Simulation summary

formula; space group; system; method; result
O₃₂PdSn₈Sr₁₅; Pm, monoclinic; (010) surface; r2SCAN meta-GGA; surface energy per unit area 1.1 J/m²
Al₂CuO₄; P4₁22, tetragonal; -; r2SCAN+U; "shear modulus μ 92 GPa; tensile modulus 241 GPa"
Bi₇ILa₈O₃₂; P1, triclinic; -; r2SCAN meta-GGA; "shear modulus μ 43 GPa; tensile modulus 115 GPa"
MgZr2N3; I4/mmm; -; r2SCAN meta-GGA; volume per atom 12 Å3/atom
CsHfN₄Re; R-3m, rhombohedral; -; r2SCAN+rVV10; "theoretical density 5.99 g cm⁻³; decomposition energy (negative if stable) 93 meV per atom; cohesion energy 5.75 eV per atom"
AlRu₄Si₂Ti; P4/mmm, tetragonal; -; r2SCAN, from the Fermi surface; direction-averaged plasma frequency 4.10 eV
AlBe₂LiS₆Zn₂; Pna2₁, orthorhombic; -; HSE06 hybrid DFT; computed minimum direct energy gap 4.69 eV
CuGd₂O₄; I4/mmm, tetragonal; -; r2SCAN+U+rVV10; ΔH_f -3.0 eV per atom